- hexagonal Hf3 Sc1 in P63/mmc: r2SCAN bulk modulus B 95 GPa
- tetragonal Al3 Ni1 Sr1 in I4mm: r2SCAN bulk modulus B 73 GPa
- cubic Bi1 Cd1 Rh1 in F-43m: r2SCAN+rVV10 bulk modulus B 101 GPa
- CuBO2 in I-4m2: r2SCAN+U bulk modulus B 218 GPa
- orthorhombic Hf1 Mg4 N4 in Cmcm: r2SCAN bulk modulus B 133 GPa
- HgTa2O6 in Pnma: r2SCAN bulk modulus B 106 GPa
- rhombohedral Na1 S2 Sc1 in R-3m: r2SCAN+rVV10 bulk modulus B 59 GPa
- hexagonal H1 Sc1 Te1 in P-6m2: r2SCAN bulk modulus B 80 GPa
- trigonal Be3 Ni2 Si1 in P-3m1: PBEsol bulk modulus B 183 GPa
- orthorhombic Ga2 In1 P3 in Imm2: r2SCAN+rVV10 bulk modulus B 83 GPa
- Ni5O4(O2) in R-3m: r2SCAN bulk modulus B 210 GPa
- rhombohedral As1 I1 Mg1 Zn1 in R-3m: r2SCAN bulk modulus B 23 GPa
- tetragonal N2 Sc1 Ti1 in I41/amd: PBEsol bulk modulus B 256 GPa
- orthorhombic Ba1 Ge1 Rb2 Te4 in P212121: r2SCAN+rVV10 bulk modulus B 19 GPa
- trigonal Al1 Bi1 Sc1 Te3 in P-3m1: r2SCAN+D4 bulk modulus B 23 GPa
- monoclinic Ir5 Li3 Ni1 Zn1 in Cm: PBEsol bulk modulus B 163 GPa